Crystal & System & Functional & Remark & Result \\
\hline
interstitial H in amorphous InGaZnO4 & charge -1, with H bonded to In at 1.81 Å, In at 2.02 Å, and 2.61 Å from the nearest O & r²SCAN & a learned potential made the glass; this method's wavenumbers just missed their lab check & highest H vibrational frequency in the harmonic approximation 1538 1/cm; Bader charge of the hydrogen atom -0.44 e \\
SiO⁺ + OH⁻ channel in the electron-impact ion-pair dissociation of gas-phase SiO(OH) & - & ωB97M-V//ωB97X-D3(BJ) & not checked against measurements & thermochemical threshold at 0 K 12.27 eV \\